{"compound": "V_O defect in amorphous Ga-Zn oxide, Ga/Zn = 5/1", "method": "DD-PBE0", "remark": "a learned potential made the glass; not checked against measurements", "standard deviation over samples of the +2/0 transition level, between each charge's most stable site [eV]": 0.12}
{"compound": "amorphous tin zinc oxide (Sn:Zn = 1:1 in atomic ratio) with interstitial hydrogen", "method": "HISS", "remark": "a learned potential made the glass; not checked against measurements; some of its traps are shallow in r2SCAN, and may ionise in a larger cell", "standard deviation over samples of the +1/-1 transition level, between each charge's most stable site [eV]": 0.25}